Computed values

When gaseous AsFCl2 is calculated with PBE0-D3(BJ), the central-atom-to-ligand As-F distance is 1.729 angstrom, the central-atom-to-ligand As-Cl distance is 2.162 angstrom, the IAO charge on the central As is 1.06 e and the Q$_{Bader}$ of the central As is 1.62 e.